First-principles data

r²SCAN+rVV10 predicts that C14H24AuKN2O6S2 (P-1) has a magnitude of the Au quadrupole coupling constant of 716 MHz and a highest-frequency Au NQR line of 366 MHz.

HSE predicts that substitutional aluminum neighboring substitutional boron (AlSi–BSi) in diamond cubic elemental silicon has a pairing energy (positive if bound) for (Al_{Si}-B_{Si})⁰ formed from Al_{Si}⁻ + B_{Si}⁻ + 2 h⁺ of 0.24 eV.

r²SCAN gives NiIrSn2 (Pnnm) an electric field gradient Vzz at Ir of -23.2 ×10²¹ V/m² and a quadrupole asymmetry parameter for iridium of 0.62.

r²SCAN + spin-orbit coupling gives FeNi2 (C2/m) an orbital contribution to the Fe magnetic moment with spins oriented along [0.64 0 1] of 0.053 μ_B and a μ_orb of Fe (spins ∥ b) of 0.055 μ_B.

r²SCAN predicts that BaRuIrO6 (P312) has an rms atomic displacement of barium per Cartesian direction at 0 K of 0.040 Å, an rms atomic displacement of ruthenium per Cartesian direction at 0 K of 0.032 Å, an rms atomic displacement of iridium per Cartesian direction at 0 K of 0.029 Å and an rms atomic displacement of oxygen per Cartesian direction at 0 K of 0.058 Å.

r²SCAN predicts that BiCrS2 (P2/c) has a D(EF) of 0.12 per eV per atom.

r²SCAN + spin-orbit coupling predicts that positive charge carriers (holes) in NASICON-type BaZr4(PO4)6 (remark: The holes are so heavy that they may hop rather than move in bands, which the calculation assumes) has a maximum power factor per unit relaxation time (PF/τ) at room temperature of 4.5 ×10¹⁰ W/(m K² s), a maximum power factor per unit relaxation time (PF/τ) at 600 K of 5.3 ×10¹⁰ W/(m K² s) and a maximum power factor per unit relaxation time (PF/τ) at 900 K of 5.9 ×10¹⁰ W/(m K² s).

r²SCAN+rVV10 predicts that K3IrCl7 (Cm) has a calculated band gap including spin-orbit coupling of 0.38 eV.